Computed values

The (001) surface of CoMg4 [C2/c, no. 15] (3.9 Å thin film) was studied in hybrid DFT (HSE06), where its density of states within about 0.2 eV of the Fermi level equals 0.449 states/eV per atom, its spin polarisation near the Fermi level equals -9.50 % and its largest spin moment on one atom equals 1.737 μB.
Within LDA+U, CdI2-type CoBr2 is found to have a magnetic moment of 1.00 μB/atom.
A (100) film of Fe2CoPdNi2 (about 11 Å thick (on the ordered crystal's own axes), with Mn for the outermost Ni) was studied in hybrid DFT (HSE06), where its magnetic moment equals 2.10 μB/atom.
Within DFT (r2SCAN), AlNi2P [P21/c, no. 14] is found to have a density of states within about 0.4 eV of the Fermi level of 0.297 states/eV per atom.
Within DFT (r2SCAN), a neutral Zn vacancy (site 2 of 4) in Zn6CoIr [Pmm2, no. 25] (32-atom host supercell) is found to have a mean outward shift of the defect site's first shell of neighbours of -0.053 Å and a largest shift of a host atom of 0.161 Å.
Within DFT (r2SCAN), the (001) surface of MnLiF4 [P21/c, no. 14] (13.1 Å thin film) is found to have an electron affinity of 5.40 eV.
Ca3N2 [P-3m1] was studied in hybrid DFT (HSE06), where its volume equals 17.2 Å³/atom.
Within DFT (PBEsol), ordered SrZn0.25Hg0.75O2 [R-3m, no. 166] is found to have an electron effective mass of 0.58 m_e.